Simulation summary

Mg$_2$SSe (P3m1) by r2SCAN+D3(BJ) (remark: doubtful: it includes the strain energy of another functional's geometry) → formation enthalpy -1.6 eV/atom
TiMoN2 (P-3m1) by SevenNet-l3i5 (machine-learned potential) → compression modulus 268 GPa